First-principles data

Crystal & Symmetry & Case & Method & Remark & Axial ¹⁸¹Ta hyperfine coupling b (A∥ = a + 2b) [MHz] \\
\hline
diamond cubic silicon & Fd$\bar{3}$m, No. 227 & Ta at a substitutional site, charge 0, spin 1/2, about D2d symmetry, nucleus: Ta with 4 Si at 2.51 Å, part of the defect and with the most spin & HSE06 hybrid DFT & transition-metal guests' couplings missed their lab check; the orbital term is left out, and may be large; the isotropic part lacks core polarization; in a test radical the isotropic part was over 25% off the all-electron value & -42.8 \\
β-silicon nitride & P6$_{3}$/m, No. 176 & interstitial Ta atom, charge -2, spin 1/2, about C1 symmetry, nucleus: Ta with 5 N at 2.39 to 2.69 Å and 3 Si at 2.46 to 2.70 Å, part of the defect and with the most spin & DD-PBE0 on HSE06 geometries & transition-metal guests' couplings missed their lab check; a lower, rearranged state exists; the orbital term is left out, and may be large; the isotropic part lacks core polarization & -15.3 \\